Calculated properties

## A15 V3Ga in Pm-3n
AM05 results
magnetic moment per atom: 0.00 μB per atom

## GdB6 in Pm-3m
LDA results
remark: in its own antiferromagnetic order
magnetic moment per atom: 0.00 μB per atom

## MAX-phase Cr2AlC
r2SCAN+rVV10 results
remark: in its own antiferromagnetic order
magnetic moment per atom: 0.00 μB per atom

## LaRu4P12 in Im-3
SCAN results
magnetic moment per atom: 0.00 μB per atom

## alpha-USi2
HSE06+D3 results
magnetic moment per atom: 0.84 μB per atom

## L12 ScRh3
revTPSS results
magnetic moment per atom: 0.00 μB per atom

## LiCa3OsO6 in R-3c
optB86b-vdW results
remark: in its own antiferromagnetic order
magnetic moment per atom: 0.00 μB per atom

## Gd-211 (BaGd2CuO5)
HSEsol results
remark: in its own antiferromagnetic order
magnetic moment per atom: 0.00 μB per atom